With DFT (r2SCAN), we obtain for MgAg2SnS4 [P-42m, no. 111] (biaxially strained by -1% in the (001) plane) a softest optical mode frequency at q = 0 (negative if unstable) of 30.95 cm^-1.